Relaxed structures from a DFT study of interstitial H near the interface of HfO2 on Ga-terminated GaAs(001)

They can include metastable forms and reference structures, such as a clean host or a free molecule. Learned potentials proposed many of the starting structures, and made any amorphous part.

A periodic cell (As40Ga48H3Hf38O87, charge -1), relaxed in r2SCAN:
216
Lattice="11.3358 0 0 0 11.3358 0 0.2078 -0.655 27.7449" pbc="T T T"
Ga 3.381 10.841 0.21
Ga 5.555 8.322 0.282
Ga 5.882 2.787 0.436
Ga 11.058 3.007 0.393
Ga 2.412 5.635 0.451
Ga 0.193 8.383 0.512
Ga 9.444 10.502 0.595
Ga 8.73 5.575 0.791
As 4.38 1.285 1.64
As 7.21 9.695 1.635
As 4.2 6.868 1.74
As 9.971 1.299 1.775
As 1.696 9.819 1.775
As 1.355 4.055 1.888
As 7.185 4.153 1.956
As 10.151 7.025 2.035
Ga 0.206 -0.048 3.13
Ga 2.943 2.652 3.145
Ga 5.816 11.143 3.07
Ga 5.691 5.587 3.229
Ga 2.921 8.325 3.24
Ga 8.554 8.419 3.239
Ga 8.595 2.654 3.281
Ga 0.106 5.515 3.394
As 7.16 1.224 4.616
As 1.56 1.288 4.643
As 4.322 4.106 4.611
As 7.156 6.965 4.649
As 4.366 9.788 4.589
As 10.067 9.85 4.572
As 9.98 4.087 4.719
As 1.547 6.952 4.726
Ga 8.64 -0.125 6.027
Ga 5.771 2.69 6.012
Ga 0.086 8.41 6.038
Ga 5.759 8.398 6.042
Ga 2.952 11.174 6.04
Ga 0.117 2.684 6.063
Ga 2.96 5.528 6.089
Ga 8.551 5.533 6.077
As 4.365 1.282 7.436
As 9.995 6.977 7.439
As 7.194 9.808 7.437
As 10.03 1.286 7.49
As 1.525 4.106 7.463
As 7.158 4.106 7.502
As 4.368 6.971 7.493
As 1.51 9.794 7.496
Ga 2.977 2.711 8.846
Ga 0.084 5.538 8.82
Ga 8.576 8.385 8.85
Ga 0.089 -0.128 8.924
Ga 5.785 -0.111 8.857
Ga 8.614 2.7 8.911
Ga 5.767 5.56 8.923
Ga 2.93 8.372 8.913
As 1.581 1.317 10.266
As 7.181 1.276 10.318
As 4.34 4.125 10.314
As 10.031 4.168 10.3
As 1.496 6.89 10.268
As 7.184 7.013 10.32
As 4.382 9.822 10.295
As 9.936 9.794 10.297
Ga 0.215 2.78 11.642
Ga 11.349 8.299 11.591
Ga 2.984 -0.077 11.709
Ga 5.778 2.718 11.711
Ga 8.611 5.605 11.712
Ga 8.492 -0.191 11.801
Ga 2.899 5.504 11.753
Ga 5.78 8.444 11.763
As 10.103 1.333 12.906
As 1.51 9.691 12.86
As 7.176 4.218 13.124
As 4.336 6.992 13.07
As 4.391 1.357 13.193
As 9.961 7.002 13.183
As 1.524 4.096 13.266
As 7.066 9.783 13.372
Ga 11.188 10.878 14.077
Ga 8.609 2.633 14.239
Ga 2.776 8.294 14.4
Ga 5.581 5.489 14.5
Ga 0.275 5.818 14.494
Ga 6.009 0.306 14.721
Ga 3.272 2.981 14.655
Ga 8.71 8.492 14.725
O 7.584 1.276 14.907
O 9.834 9.948 14.956
O 1.624 6.983 15.071
O 4.293 4.389 15.324
H 3.325 9.278 15.466
O 0.606 -0.147 15.739
O 9.059 2.979 16.027
O 3.14 2.007 16.172
O 5.933 6.096 16.209
O 11.126 5.418 16.259
O 8.201 7.81 16.4
O 5.852 0.799 16.525
O 10.859 8.088 16.506
O 5.457 9.105 16.824
Hf 1.688 0.909 17.045
Hf 7.858 1.462 17.01
Hf 10.505 10.175 16.961
O 0.778 2.753 17.145
Hf 1.361 6.982 17.138
O 8.786 -0.197 17.196
O 3.431 7.252 17.154
O 3.364 -0.225 17.271
Hf 10.417 3.815 17.287
Hf 4.22 5.254 17.276
Hf 6.39 7.592 17.516
O 2.192 5.129 17.638
O 1.632 8.98 17.753
Hf 9.695 7.348 17.94
Hf 3.727 9.247 17.856
Hf 4.586 1.42 17.998
O 11.39 0.279 18.188
O 4.079 3.486 18.288
O 9.248 5.319 18.296
O 9.212 2.328 18.535
O 6.597 2.062 18.592
O 5.317 6.102 18.724
O 10.299 9.169 18.761
Hf 1.974 3.555 18.886
O 0.182 6.925 18.875
O 7.886 7.85 18.938
O 2.48 1.542 18.976
O 11.266 3.884 19.193
O 5.003 8.512 19.344
O 4.962 0.091 19.403
Hf 0.884 8.976 19.674
Hf 10.592 1.142 19.841
O 2.52 7.355 20.047
O 2.732 10.084 19.995
Hf 9.62 4.731 20.192
Hf 7.662 2.145 20.299
O 8.825 0.463 20.408
O 2.283 4.618 20.584
Hf 4.493 6.783 20.557
O 0.229 10.756 20.653
O 7.709 4.146 20.832
Hf 4.878 10.028 20.809
Hf 7.918 8.072 20.889
O 0.798 1.901 21.039
Hf 2.313 0.456 21.113
O 9.719 2.764 21.067
O 9.271 6.566 21.082
O 5.015 4.789 21.286
O 6.418 6.837 21.345
O 6.763 9.713 21.339
O 11.144 5.1 21.54
Hf 1.433 6.403 21.504
O 0.447 8.196 21.516
O 9.251 9.429 21.623
O 3.482 2.204 21.707
O 6.764 1.193 21.807
O 4.358 8.375 21.957
O 4.125 -0.071 22.183
Hf 8.084 -0.345 22.285
Hf 3.401 4.087 22.252
Hf 6.659 4.984 22.423
O 3.217 6.24 22.439
Hf 11.248 3.135 22.457
Hf 11.078 9.889 22.627
O 1.624 10.785 22.73
O 9.914 0.232 23.131
Hf 10.028 6.339 23.096
O 1.623 3.915 23.213
O 7.962 6.305 23.303
Hf 4.679 1.476 23.4
O 6.31 3.106 23.503
O 9.897 4.265 23.545
O 0.674 6.443 23.521
O 10.1 8.348 23.719
Hf 4.151 7.691 23.857
O 0.332 2.004 24.031
O 5.544 5.676 24.049
O 7.706 10.306 24.111
O 3.882 3.454 24.219
O 2.974 1.138 24.522
O 6.056 8.045 24.524
O 2.282 8.337 24.471
O 4.363 9.797 24.474
O 11.506 10.274 24.745
Hf 2.414 10.405 24.698
O 5.905 0.747 24.8
Hf 1.901 2.953 25.089
Hf 10.528 0.733 25.16
O 9.109 2.201 25.267
Hf 7.104 2.44 25.27
O 3.363 6.233 25.287
O 9.595 6.3 25.273
Hf 7.384 6.575 25.267
Hf 6.21 9.873 25.319
Hf 1.39 6.599 25.421
O 7.729 4.435 25.471
Hf 9.839 4.278 25.579
O 0.585 4.594 25.572
Hf 9.878 8.875 25.616
Hf 4.72 4.767 25.712
O 7.958 8.391 26.103
O 11.479 7.96 26.384
O 9.566 -0.589 26.456
O 0.508 1.795 26.458
O 5.69 3.122 26.622
O 2.48 10.604 26.622
O 3.043 3.954 26.656
O 5.879 6.27 26.7
O 7.235 1.088 27.068
O 5.12 9.266 27.193
H 8.087 0.75 27.376
H 8.279 5.861 27.472
O 1.637 6.379 27.545
O 10.026 3.689 27.575

A periodic cell (As40Ga48H3Hf38O87, charge -1), relaxed in r2SCAN:
216
Lattice="11.3358 0 0 0 11.3358 0 0.2078 -0.655 27.7449" pbc="T T T"
Ga 3.534 10.734 0.209
Ga 8.318 0.405 0.281
Ga 5.87 8.142 0.324
Ga 5.92 2.691 0.426
Ga 11.148 3.004 0.396
Ga 2.546 5.586 0.458
Ga 0.407 8.196 0.552
Ga 8.731 5.571 0.754
H 7.169 7.286 0.78
As 4.345 1.302 1.65
As 4.219 6.941 1.732
As 1.698 9.846 1.746
As 7.172 9.991 1.663
As 9.984 1.39 1.775
As 1.376 4.112 1.903
As 7.154 4.19 1.909
As 10.096 7.106 1.976
Ga 0.154 -0.072 3.097
Ga 5.82 -0.003 3.153
Ga 2.934 2.699 3.155
Ga 5.684 5.649 3.194
Ga 2.924 8.371 3.233
Ga 8.575 8.628 3.157
Ga 8.608 2.768 3.269
Ga 0.096 5.612 3.362
As 7.173 7.081 4.549
As 1.517 1.317 4.593
As 4.336 4.156 4.602
As 4.373 9.859 4.566
As 10.071 9.905 4.607
As 7.187 1.364 4.666
As 9.988 4.183 4.701
As 1.545 7.014 4.721
Ga 2.937 -0.109 6.01
Ga 8.63 -0.051 6.04
Ga 0.108 2.738 6.033
Ga 5.771 2.787 6.048
Ga 8.542 5.642 6.025
Ga 5.764 8.452 6.002
Ga 2.958 5.567 6.07
Ga 0.095 8.456 6.055
As 4.354 1.332 7.417
As 1.522 4.146 7.445
As 9.991 7.029 7.437
As 7.184 9.854 7.423
As 10.033 1.35 7.485
As 7.17 4.207 7.492
As 4.37 7.022 7.462
As 1.515 9.85 7.491
Ga 5.768 -0.069 8.842
Ga 2.968 2.748 8.837
Ga 0.076 5.572 8.808
Ga 8.566 8.433 8.844
Ga 0.088 -0.076 8.918
Ga 8.608 2.764 8.897
Ga 5.762 5.625 8.917
Ga 2.931 8.412 8.897
As 7.176 1.319 10.295
As 1.577 1.355 10.266
As 4.339 4.167 10.293
As 10.03 4.204 10.299
As 1.493 6.925 10.25
As 7.183 7.055 10.322
As 9.934 9.836 10.285
As 4.375 9.856 10.286
Ga 0.206 2.807 11.645
Ga 11.344 8.329 11.58
Ga 2.97 -0.055 11.704
Ga 5.773 2.756 11.693
Ga 2.889 5.528 11.739
Ga 8.608 5.633 11.713
Ga 8.482 -0.156 11.788
Ga 5.767 8.472 11.757
As 10.095 1.353 12.91
As 1.502 9.708 12.863
As 7.176 4.234 13.124
As 4.329 7.006 13.056
As 4.386 1.385 13.167
As 9.96 7.027 13.182
As 1.519 4.122 13.261
As 7.057 9.8 13.359
Ga 11.156 10.873 14.073
Ga 8.595 2.638 14.253
Ga 2.778 8.302 14.4
Ga 5.573 5.503 14.49
Ga 0.269 5.838 14.503
Ga 3.26 2.985 14.645
Ga 6 0.324 14.686
Ga 8.681 8.49 14.733
O 7.586 1.266 14.908
O 9.809 9.942 14.959
O 1.633 6.985 15.084
O 4.29 4.389 15.306
H 3.355 9.273 15.451
O 0.569 -0.162 15.737
O 9.033 2.964 16.051
O 3.116 1.999 16.152
O 5.927 6.097 16.202
O 11.105 5.409 16.256
O 8.197 7.806 16.413
O 5.822 0.815 16.487
O 10.87 8.084 16.515
O 5.468 9.11 16.861
Hf 1.656 0.899 17.024
Hf 7.83 1.438 17.023
Hf 10.48 10.16 16.967
O 0.768 2.746 17.115
O 3.324 -0.24 17.195
O 8.755 -0.216 17.203
Hf 1.393 6.99 17.151
O 3.46 7.251 17.185
Hf 10.408 3.806 17.278
Hf 4.218 5.235 17.264
Hf 6.371 7.573 17.541
O 2.19 5.116 17.629
O 1.658 8.973 17.776
Hf 9.698 7.321 17.939
Hf 3.757 9.294 17.911
Hf 4.555 1.356 17.973
O 11.367 0.27 18.189
O 4.069 3.446 18.258
O 9.253 5.289 18.3
O 6.549 1.943 18.637
O 9.162 2.302 18.57
O 5.328 6.028 18.721
O 10.293 9.147 18.764
Hf 1.978 3.52 18.854
O 0.188 6.904 18.876
O 2.475 1.503 18.959
O 7.887 7.806 18.952
O 4.926 -0.163 19.229
O 11.253 3.81 19.188
O 5.022 8.419 19.366
Hf 0.875 8.938 19.679
Hf 10.589 1.107 19.864
O 2.512 7.297 20.033
O 2.718 10.034 20.021
Hf 9.608 4.655 20.187
Hf 7.654 2.063 20.312
O 8.835 0.399 20.444
Hf 4.482 6.703 20.54
O 2.266 4.553 20.567
O 0.224 10.715 20.671
O 7.696 4.069 20.82
Hf 4.881 9.949 20.82
Hf 7.906 7.988 20.908
O 0.786 1.846 21.072
O 9.707 2.705 21.101
O 9.281 6.502 21.06
Hf 2.286 0.39 21.151
O 5 4.69 21.275
O 6.401 6.744 21.326
O 6.754 9.631 21.388
O 11.13 5.022 21.543
Hf 1.416 6.345 21.472
O 0.449 8.15 21.522
O 9.245 9.357 21.646
O 3.469 2.13 21.712
O 6.742 1.094 21.81
O 4.336 8.304 21.949
O 4.133 -0.124 22.157
Hf 3.373 4.016 22.242
Hf 8.084 -0.427 22.319
Hf 6.64 4.89 22.408
O 3.198 6.174 22.402
Hf 11.221 3.079 22.496
Hf 11.078 9.833 22.648
O 1.628 10.706 22.761
Hf 10.027 6.266 23.088
O 9.916 0.175 23.163
O 1.607 3.854 23.229
O 7.952 6.239 23.246
Hf 4.688 1.41 23.409
O 6.301 2.989 23.53
O 0.678 6.386 23.504
O 9.916 4.223 23.609
O 10.13 8.298 23.73
Hf 4.123 7.597 23.839
O 0.351 1.919 24.047
O 5.508 5.61 23.98
O 3.872 3.354 24.191
O 7.76 10.207 24.162
O 2.983 1.06 24.538
O 6.049 7.972 24.452
O 2.264 8.265 24.525
O 4.341 9.71 24.454
Hf 2.413 10.344 24.742
O 5.923 0.638 24.812
O 11.503 10.214 24.8
Hf 1.9 2.898 25.103
Hf 10.556 0.687 25.184
O 3.298 6.076 25.184
O 9.583 6.311 25.21
Hf 7.335 6.496 25.198
O 9.147 2.153 25.337
Hf 7.126 2.312 25.303
Hf 6.181 9.775 25.306
O 7.692 4.353 25.361
Hf 1.366 6.543 25.404
O 0.569 4.545 25.602
Hf 9.825 8.766 25.62
Hf 9.784 4.285 25.671
Hf 4.735 4.659 25.662
O 7.919 8.28 26.134
O 0.577 1.715 26.475
O 11.369 7.898 26.537
O 9.567 10.641 26.51
O 5.722 3.021 26.605
O 5.824 6.144 26.58
O 3.086 3.874 26.669
O 2.595 10.513 26.656
H 8.651 5.543 27.094
O 7.338 0.963 27.211
O 5.256 9.155 27.184
O 1.761 6.316 27.504
O 10.098 3.623 27.622

A periodic cell (As40Ga48H3Hf38O87, charge -1), relaxed in r2SCAN:
216
Lattice="11.3358 0 0 0 11.3358 0 0.2078 -0.655 27.7449" pbc="T T T"
Ga 10.888 2.895 0.218
Ga 3.389 10.858 0.243
Ga 8.356 0.373 0.251
Ga 5.526 8.304 0.253
Ga 5.95 2.669 0.406
Ga 2.494 5.492 0.466
Ga 0.426 8.142 0.588
Ga 8.701 5.593 0.755
As 7.207 9.761 1.549
As 4.373 1.288 1.666
As 4.219 6.838 1.749
As 1.265 3.973 1.818
As 1.686 9.805 1.788
As 9.972 1.288 1.874
As 7.202 4.118 1.93
As 10.144 7.025 2.022
Ga 2.888 2.667 3.119
Ga 5.812 11.155 3.078
Ga 5.718 5.558 3.213
Ga 2.929 8.302 3.245
Ga 8.595 8.499 3.18
Ga 0.141 11.184 3.175
Ga 8.602 2.679 3.325
Ga 0.13 5.493 3.357
As 7.151 1.233 4.629
As 1.527 1.268 4.609
As 4.31 4.096 4.588
As 7.174 7.001 4.581
As 4.37 9.783 4.575
As 10.044 9.819 4.639
As 9.992 4.115 4.724
As 1.542 6.936 4.719
Ga 5.747 2.692 6.01
Ga 5.767 8.391 6.019
Ga 2.939 11.176 6.016
Ga 8.614 -0.114 6.052
Ga 0.113 2.679 6.052
Ga 2.964 5.517 6.078
Ga 8.55 5.566 6.05
Ga 0.088 8.371 6.063
As 4.347 1.277 7.427
As 7.178 9.799 7.44
As 10.024 1.295 7.489
As 1.525 4.098 7.454
As 7.151 4.123 7.473
As 4.37 6.97 7.474
As 9.987 6.965 7.456
As 1.509 9.792 7.483
Ga 2.968 2.705 8.844
Ga 0.081 5.522 8.822
Ga 0.087 -0.126 8.916
Ga 5.766 -0.114 8.852
Ga 8.603 2.716 8.898
Ga 5.764 5.562 8.912
Ga 2.929 8.37 8.9
Ga 8.568 8.384 8.854
As 1.572 1.316 10.267
As 7.169 1.283 10.3
As 4.334 4.127 10.3
As 10.024 4.164 10.302
As 1.492 6.889 10.256
As 7.18 7.006 10.319
As 4.367 9.821 10.292
As 9.931 9.797 10.286
Ga 0.209 2.78 11.648
Ga 11.345 8.3 11.581
Ga 2.968 -0.081 11.713
Ga 5.771 2.724 11.701
Ga 2.889 5.5 11.745
Ga 8.611 5.604 11.718
Ga 8.482 -0.184 11.785
Ga 5.769 8.44 11.75
As 10.094 1.331 12.901
As 1.495 9.685 12.866
As 7.174 4.211 13.125
As 4.33 6.985 13.052
As 4.377 1.368 13.179
As 9.961 7.01 13.182
As 1.511 4.108 13.27
As 7.053 9.783 13.35
Ga 11.157 10.864 14.074
Ga 8.601 2.621 14.247
Ga 2.786 8.291 14.396
Ga 5.582 5.498 14.491
Ga 0.27 5.838 14.518
Ga 6.006 0.316 14.687
Ga 3.265 2.995 14.651
Ga 8.687 8.494 14.718
O 7.599 1.245 14.906
O 9.797 9.955 14.961
O 1.643 6.978 15.088
O 4.296 4.398 15.312
H 3.367 9.274 15.434
O 0.561 -0.139 15.734
O 9.033 2.972 16.039
O 3.125 2.034 16.173
O 5.931 6.114 16.197
O 11.078 5.444 16.267
O 8.205 7.809 16.392
O 5.819 0.845 16.477
O 10.891 8.12 16.506
O 5.474 9.141 16.845
Hf 1.641 0.932 17.02
Hf 7.825 1.457 17.023
Hf 10.472 10.188 16.969
O 0.766 2.782 17.093
O 3.308 -0.209 17.164
O 8.743 -0.199 17.212
Hf 1.407 7.03 17.157
O 3.473 7.283 17.191
Hf 10.398 3.821 17.278
Hf 4.223 5.265 17.267
Hf 6.371 7.599 17.526
O 2.193 5.146 17.62
O 1.67 9.004 17.79
Hf 4.543 1.391 17.949
Hf 9.713 7.334 17.911
Hf 3.768 9.344 17.906
O 11.353 0.31 18.183
O 4.073 3.479 18.263
O 9.259 5.312 18.304
O 6.539 1.973 18.636
O 9.154 2.344 18.557
O 5.336 6.058 18.725
O 10.292 9.166 18.759
Hf 1.986 3.561 18.855
O 0.198 6.934 18.867
O 7.9 7.829 18.914
O 2.466 1.534 18.951
O 4.905 -0.162 19.17
O 11.261 3.822 19.185
O 5.031 8.451 19.357
Hf 0.872 8.975 19.692
Hf 10.59 1.159 19.861
O 2.71 10.079 20.025
O 2.528 7.358 20.054
Hf 9.629 4.706 20.192
Hf 7.647 2.133 20.306
O 8.823 0.466 20.426
O 2.314 4.626 20.544
Hf 4.505 6.756 20.547
O 0.216 10.765 20.668
O 7.713 4.134 20.824
Hf 4.884 9.993 20.798
Hf 7.921 8.071 20.862
Hf 2.298 0.44 21.14
O 0.798 1.896 21.069
O 9.72 2.756 21.09
O 9.267 6.551 21.062
O 5.049 4.768 21.305
O 6.431 6.828 21.341
O 6.777 9.718 21.282
O 11.17 5.104 21.507
Hf 1.448 6.403 21.492
O 0.425 8.178 21.528
O 9.249 9.403 21.645
O 3.504 2.193 21.669
O 6.718 1.17 21.807
O 4.37 8.365 21.956
O 4.149 -0.063 22.123
Hf 3.405 4.069 22.221
Hf 8.089 -0.362 22.294
Hf 6.698 4.997 22.422
O 3.235 6.229 22.425
Hf 11.245 3.132 22.481
Hf 11.065 9.925 22.671
O 1.633 10.757 22.749
Hf 10.051 6.385 23.044
O 9.884 0.188 23.18
O 1.641 3.89 23.185
O 7.985 6.354 23.304
Hf 4.739 1.475 23.354
O 6.389 3.086 23.531
O 9.895 4.34 23.492
O 0.694 6.442 23.523
O 10.143 8.368 23.743
Hf 4.132 7.681 23.855
O 5.592 5.657 24.048
O 0.297 2.015 24.065
O 7.613 10.249 24.07
O 3.942 3.424 24.17
O 4.34 9.812 24.434
O 3.006 1.122 24.464
O 2.288 8.328 24.547
O 6.001 8.026 24.587
Hf 2.394 10.425 24.732
O 5.912 0.751 24.821
O 0.189 10.299 24.822
O 9.137 2.251 25.114
Hf 1.95 2.921 25.076
O 3.354 6.146 25.213
Hf 10.581 0.78 25.339
Hf 7.151 2.395 25.276
O 9.62 6.347 25.277
Hf 7.374 6.565 25.265
Hf 6.148 9.89 25.311
Hf 1.407 6.569 25.42
Hf 9.848 4.311 25.523
O 7.752 4.449 25.491
O 0.616 4.593 25.547
Hf 4.767 4.716 25.687
Hf 9.893 8.746 25.652
O 7.964 8.344 26.132
O 0.797 1.771 26.441
O 9.547 10.57 26.479
O 5.764 3.082 26.637
O 3.116 3.892 26.635
O 11.448 7.907 26.572
O 2.514 10.628 26.649
O 5.848 6.243 26.695
H 9.917 1.41 27.063
O 7.324 0.889 27.189
O 5.088 9.253 27.195
O 10.061 3.81 27.521
H 8.198 5.935 27.526
O 1.792 6.285 27.527

A periodic cell (As40Ga48H3Hf38O87, charge -1), relaxed in r2SCAN:
216
Lattice="11.3358 0 0 0 11.3358 0 0.2078 -0.655 27.7449" pbc="T T T"
Ga 3.344 10.811 0.206
Ga 5.476 8.269 0.327
Ga 10.987 2.908 0.419
Ga 5.871 2.968 0.478
Ga 2.453 5.502 0.485
Ga 0.416 8.171 0.62
Ga 8.698 5.58 0.783
As 9.747 1.157 1.614
As 4.434 1.28 1.578
As 7.215 9.621 1.598
As 4.153 6.817 1.788
As 1.659 9.846 1.806
As 1.304 3.978 1.89
As 10.143 7.007 2.037
As 7.161 4.246 2.061
Ga 5.848 11.099 3.035
Ga 0.028 -0.051 3.052
Ga 2.944 2.596 3.115
Ga 8.621 2.615 3.223
Ga 8.537 8.414 3.245
Ga 5.647 5.625 3.324
Ga 2.888 8.324 3.262
Ga 0.101 5.487 3.401
As 1.491 1.243 4.569
As 7.151 1.222 4.59
As 4.284 4.071 4.62
As 4.36 9.787 4.572
As 10.031 9.83 4.587
As 9.953 4.069 4.704
As 1.524 6.937 4.737
As 7.151 6.976 4.693
Ga 8.608 -0.125 6.022
Ga 0.108 2.667 6.031
Ga 5.751 2.663 6.003
Ga 0.061 8.394 6.047
Ga 2.904 11.16 5.997
Ga 2.939 5.506 6.096
Ga 8.532 5.504 6.085
Ga 5.743 8.412 6.056
As 4.328 1.26 7.414
As 9.975 6.956 7.443
As 7.175 9.814 7.45
As 10.021 1.277 7.476
As 1.5 4.086 7.46
As 7.137 4.078 7.503
As 4.355 6.959 7.488
As 1.496 9.778 7.489
Ga 2.961 2.696 8.838
Ga 0.069 5.522 8.821
Ga 8.559 8.375 8.847
Ga 0.079 -0.136 8.914
Ga 5.754 -0.114 8.855
Ga 8.604 2.683 8.907
Ga 5.754 5.547 8.92
Ga 2.918 8.358 8.91
As 1.571 1.304 10.266
As 7.166 1.265 10.315
As 4.327 4.11 10.311
As 10.018 4.152 10.301
As 1.487 6.875 10.265
As 7.173 7.001 10.319
As 4.368 9.81 10.297
As 9.927 9.783 10.289
Ga 0.208 2.769 11.642
Ga 11.344 8.29 11.583
Ga 2.977 -0.086 11.711
Ga 5.771 2.708 11.71
Ga 8.604 5.595 11.709
Ga 8.482 -0.201 11.793
Ga 2.89 5.491 11.753
Ga 5.774 8.435 11.762
As 10.096 1.321 12.902
As 1.503 9.68 12.86
As 7.173 4.205 13.122
As 4.333 6.98 13.068
As 4.388 1.347 13.199
As 9.961 6.992 13.177
As 1.516 4.084 13.273
As 7.06 9.779 13.371
Ga 11.191 10.875 14.079
Ga 8.611 2.626 14.241
Ga 2.776 8.284 14.395
Ga 5.58 5.475 14.494
Ga 0.271 5.813 14.5
Ga 6.01 0.301 14.735
Ga 3.271 2.972 14.659
Ga 8.714 8.491 14.706
O 7.583 1.276 14.917
O 9.837 9.945 14.958
O 1.633 6.966 15.069
O 4.292 4.382 15.329
H 3.32 9.269 15.465
O 0.617 -0.149 15.74
O 9.074 2.973 16.027
O 3.155 1.997 16.178
O 5.95 6.075 16.203
O 11.126 5.424 16.273
O 8.222 7.79 16.377
O 5.867 0.785 16.545
O 10.888 8.091 16.495
O 5.476 9.088 16.811
Hf 7.873 1.458 17.016
Hf 10.516 10.169 16.96
Hf 1.707 0.898 17.051
Hf 1.379 6.972 17.135
O 3.446 7.238 17.14
O 8.799 -0.201 17.203
O 0.791 2.741 17.151
O 3.387 -0.234 17.294
Hf 10.432 3.801 17.293
Hf 4.237 5.246 17.281
Hf 6.418 7.575 17.494
O 2.208 5.121 17.645
O 1.653 8.969 17.758
Hf 3.745 9.226 17.841
Hf 9.722 7.326 17.912
Hf 4.602 1.424 18.015
O 11.41 0.263 18.193
O 4.099 3.484 18.297
O 9.263 5.306 18.301
O 9.237 2.325 18.536
O 6.621 2.064 18.601
O 5.336 6.112 18.721
O 10.31 9.151 18.754
Hf 1.991 3.552 18.899
O 0.201 6.918 18.872
O 7.915 7.824 18.909
O 2.495 1.542 18.982
O 11.287 3.884 19.198
O 5.01 8.524 19.343
O 4.956 0.146 19.463
Hf 0.898 8.972 19.672
Hf 10.614 1.136 19.841
O 2.55 7.346 20.049
O 2.746 10.08 20.013
Hf 9.639 4.729 20.197
Hf 7.681 2.145 20.312
O 8.844 0.463 20.402
O 2.31 4.6 20.603
Hf 4.522 6.795 20.567
O 0.238 10.747 20.657
O 7.731 4.145 20.84
Hf 4.892 10.029 20.814
Hf 7.954 8.081 20.854
O 0.83 1.897 21.033
Hf 2.352 0.459 21.12
O 9.749 2.761 21.071
O 9.273 6.55 21.104
O 6.802 9.729 21.247
O 5.044 4.813 21.277
O 6.459 6.858 21.349
O 11.172 5.11 21.537
Hf 1.467 6.395 21.506
O 0.473 8.186 21.518
O 9.28 9.407 21.628
O 3.523 2.205 21.737
O 6.792 1.196 21.83
O 4.404 8.379 21.988
O 4.158 -0.074 22.205
Hf 8.097 -0.359 22.268
Hf 3.454 4.095 22.273
Hf 11.299 3.147 22.44
Hf 6.692 5.021 22.424
O 3.244 6.251 22.442
Hf 11.106 9.88 22.623
O 1.645 10.79 22.733
O 9.917 0.193 23.138
Hf 10.055 6.335 23.104
O 1.663 3.926 23.224
Hf 4.709 1.464 23.428
O 7.989 6.315 23.36
O 6.342 3.141 23.482
O 9.935 4.265 23.532
O 0.707 6.437 23.532
O 10.152 8.345 23.738
Hf 4.161 7.698 23.891
O 0.379 1.988 23.997
O 5.532 5.666 24.033
O 7.589 10.265 24.034
O 3.913 3.428 24.226
O 3 1.132 24.535
O 2.278 8.336 24.534
O 4.346 9.815 24.479
O 6.032 8.003 24.652
Hf 2.414 10.419 24.72
O 0.205 10.264 24.752
O 5.949 0.817 24.9
Hf 10.556 0.74 25.125
Hf 1.933 2.94 25.09
O 9.139 2.2 25.16
Hf 7.141 2.51 25.239
O 3.325 6.199 25.264
O 9.704 6.275 25.283
Hf 7.422 6.573 25.327
Hf 6.189 9.893 25.342
Hf 1.379 6.615 25.436
O 7.794 4.457 25.487
Hf 9.909 4.255 25.563
O 0.621 4.585 25.592
Hf 9.971 8.847 25.636
Hf 4.717 4.781 25.706
O 8.092 8.339 26.115
O 9.588 -0.611 26.379
O 0.479 1.82 26.445
O 5.694 3.163 26.599
O 11.468 7.966 26.59
O 2.443 10.649 26.639
O 3.069 3.897 26.659
O 5.88 6.224 26.725
O 4.935 9.104 27.194
O 7.673 1.637 27.299
Ga 7.915 -0.535 27.411
H 8.278 5.897 27.471
O 1.736 6.28 27.541
H 8.454 2.155 27.577
O 9.917 3.605 27.573
